Formula; Case; Method; Remark; Energy change on going from the flat-lying to the heaped or upright form [eV]
Ta_6 cluster on β-Si3N4(10-10) with 4.5 NH2 and 4.5 NH groups per nm²; unreacted with the surface; rev-vdW-DF2; "the same calculation in r2SCAN+rVV10 missed its lab check; rests on an intact structure that is metastable against reacting with the surface; the flat form isn't level"; -4.69
a 3-atom Nb cluster on hydroxylated monoclinic HfO2(-111), with 2.3 terminal OH and 2.3 bridging OH per nm²; unreacted with the surface; r2SCAN+rVV10; "this method missed its lab check; may include a change of the surface itself; rests on an intact structure that is metastable against reacting with the surface"; 0.75
indium cluster (n = 3) on a monolayer MoSe2 support; unreacted with the surface; GGA-PBEsol; the same calculation in r2SCAN+rVV10 missed its lab check; 0.36
Re_4/α-cristobalite SiO2(101) with 4.9 single Si–OH groups per nm²; unreacted with the surface; r2SCAN+rVV10; "this method missed its lab check; may include a change of the surface itself; rests on an intact structure that is metastable against reacting with the surface; the flat form isn't level"; -0.29
6-atom Pd cluster on the Al(111) surface; unreacted with the surface; RPBE; "the same calculation in r2SCAN+rVV10 missed its lab check; a larger cell may hold a lower, longer shape; rests on an intact structure that is metastable against reacting with the surface"; 1.38
5-atom Bi cluster on the Rh(111) surface; unreacted with the surface; RPBE; "the same calculation in r2SCAN+rVV10 missed its lab check; a larger cell may hold a lower, longer shape"; 2.55
a 4-atom Ta cluster on Pt(111); unreacted with the surface; GGA-PBEsol; "the same calculation in r2SCAN+rVV10 missed its lab check; rests on an intact structure that is metastable against reacting with the surface"; 1.23
Pd_2 supported on non-terminated Si(100) with a p(2×2) buckled-dimer structure; unreacted with the surface; rev-vdW-DF2; "the same calculation in r2SCAN+rVV10 missed its lab check; an atom lies within the surface"; 0.70
a 4-atom Mn cluster on bare InP(110); unreacted with the surface; rev-vdW-DF2; "the same calculation in r2SCAN+rVV10 missed its lab check; may include a change of the surface itself; an atom lies within the surface; rests on an intact structure that is metastable against reacting with the surface; its magnetic state differs between methods; the flat form isn't level"; -0.34
a 2-atom Sn cluster on bare GaAs(110); unreacted with the surface; GGA-PBEsol; the same calculation in r2SCAN+rVV10 missed its lab check; 1.46
niobium cluster (n = 2) on a monolayer WS2 support; unreacted with the surface; r2SCAN+rVV10; this method missed its lab check; 1.07
Sn_6 cluster on W(110) with a 1/2 ML (2×1) O overlayer in threefold hollows; unreacted with the surface; RPBE; "the same calculation in r2SCAN+rVV10 missed its lab check; the flat form isn't level"; 0.33
Zn_5 cluster on Mo(110) with a 1/2 ML (2×1) O overlayer in threefold hollows; unreacted with the surface; r2SCAN+rVV10; "this method missed its lab check; a larger cell may hold a lower, longer shape; the flat form isn't level"; 0.25